Computed values

We ran r2SCAN on CePd₂In₈ [C2/m, #12] and found that its E_form is -0.4 eV per atom.